First-principles data

When PuRh2 (#227) is calculated with r²SCAN, the interband ε2 averaged over 800–2500 nm is 64.
When the B_i defect in Tl3BSe3 (#11) is calculated with DD-RSH-CAM (remark: further charges may be stable), the ε(3+/+) − Ev is 0.37 eV, the Ec − ε(3+/+) is 0.93 eV, the ε(+/0) − Ev is 0.69 eV, the Ec − ε(+/0) is 0.61 eV, the ε(0/−) − Ev is 0.96 eV and the Ec − ε(0/−) is 0.34 eV.
We ran r²SCAN on La2Pd2Pt5Sb (#127) and found that its main component Vzz of the EFG tensor at La is 1.22 ×10²¹ V/m², its quadrupole asymmetry parameter for lanthanum is 0.94, its magnitude of the La quadrupole coupling constant is 6.06 MHz and its highest ν_NQR(La) is 1.18 MHz.
We ran r²SCAN+rVV10 on HgV2O2F8 (#2) and found that its main component Vzz of the EFG tensor at Hg is -18.6 ×10²¹ V/m², its quadrupole asymmetry parameter for mercury is 0.80, its magnitude of the Hg quadrupole coupling constant is 175 MHz and its highest ν_NQR(Hg) is 96.1 MHz.
We ran r²SCAN on CeSnOS2 (#129) and found that its unscreened Drude ħω_p is 3.14 eV, its minimum Drude plasma frequency over polarization directions is 0.51 eV, its energy of the lowest plasmon mode is 16.02 eV, its total solar absorptance of an opaque surface is 63 %, its luminous transmittance of a 10 nm thick film is 55 % and its hyperbolic window width is 0.71 eV.
When CaV4O10 (#25) is calculated with r²SCAN+U, the rms vibrational amplitude of calcium along a single axis at T = 0 K is 0.049 angstrom, the rms vibrational amplitude of vanadium along a single axis at T = 0 K is 0.040 angstrom and the rms vibrational amplitude of oxygen along a single axis at T = 0 K is 0.061 angstrom.
When ZnCr2Se2S2 (#216) is calculated with r²SCAN+SOC, the Cr orbital moment for magnetization along the c axis is -0.009 μB, the Se orbital moment for magnetization along the c axis is 0.004 μB and the Cr orbital moment for magnetization along the a axis is -0.009 μB.
We ran r²SCAN+rVV10 with HSE06 band edges on Hf on Bi's site in BiF5 (I4/m) (in equilibrium with the phases into which the crystal would decompose) and found that its E_form (EF at midgap) is 2.10 eV.
When MgNiIr2 (#12) is calculated with r²SCAN+SOC, the magnetocrystalline anisotropy coefficient is 0.40 MJ/m³ and the E_MAE is 0.14 meV per magnetic atom.
We ran r²SCAN on Sr2NiIrIn4 (#38) and found that its magnitude of the Ir quadrupole coupling constant is 302 MHz and its highest ν_NQR(Ir) is 151 MHz.
When Sr3Fe2TeO9 (#165) is calculated with r²SCAN+SOC, the Fe orbital moment for magnetization along the c axis is 0.017 μB and the Fe orbital moment for magnetization along the a axis is 0.017 μB.
We ran r²SCAN on La2CoAu (#166) and found that its main component Vzz of the EFG tensor at Au is -0.33 ×10²¹ V/m², its quadrupole asymmetry parameter for gold is 0.00, its magnitude of the Au quadrupole coupling constant is 4.32 MHz and its highest ν_NQR(Au) is 2.16 MHz.
We ran r²SCAN with HSE06 band edges on Nb on Mg's site in Mg4Nb2O9 (P-3c1) (site 4d at 1/3 2/3 0.31) and found that its FWHM at room temperature of the luminescence from hole capture by a centre of charge +2 is 0.72 eV.
We ran r²SCAN+U on Ti2O2F3 (Cc) and found that its Ti–O nearest-neighbor distance is 1.87 angstrom and its Ti–F nearest-neighbor distance is 1.96 angstrom.
We ran r²SCAN on Pt2Sn5 (#166) and found that its main component Vzz of the EFG tensor at Pt is 7.78 ×10²¹ V/m² and its quadrupole asymmetry parameter for platinum is 0.00.
When a NiSc/a-SiO2 gate stack is calculated with r²SCAN (remark: a learned potential made the glass; the effective work function missed its lab check), the unrelaxed W_sep is 2.072 J m⁻².